DFT results

1. O vacancy–F complex near the amorphous Al2O3/bixbyite In2O3(001) interface, at a depth of 0.0 Å from interface 1 in bixbyite In2O3: r2SCAN (remark: one site in one model; not checked against measurements) binding energy (positive if bound) relative to interstitial F 7.2 Å into the bixbyite In2O3 (Fermi level at the VBM of bixbyite In2O3) 4.25 eV